{"compound": "CrTaN2", "space_group": "P4/mmm", "method": "LAK", "electronic DOS in a window of about ±0.2 eV centered on the Fermi energy [states/eV per atom]": 0.416, "near-E_F spin polarization [%]": 20.67, "largest on-site spin moment [μB]": 2.977}
{"compound": "Ga4Se3S", "space_group": "#156", "system": "(0001) in-plane biaxial strain of -1%", "method": "PBE+D3(BJ)", "electron band mass [m0]": 0.14}
{"compound": "PdNi", "space_group": "#187", "method": "MACE-MPA-0 (machine-learned potential)", "wavenumber of the lowest-lying optical phonon at the Brillouin zone centre (negative if imaginary) [cm⁻¹]": 110.7}
{"compound": "Bi4NO4I", "space_group": "#12", "method": "PBEsol", "atomic volume [Å3/atom]": 18.5}